compound	system	theory	remark	transition-state energy relative to the gas-phase reactant [eV]
CH3CH2I(ads) → CH3CHI(ads) + H(ads) on Ru(0001) at an I precoverage of 4.9 nm⁻²	supercell area of 1.02 nm²	optB88-vdW//rev-vdW-DF2	the same calculation in rev-vdW-DF2 missed its lab check on clean surfaces' barriers; any barrier to entering the layer is left out	0.39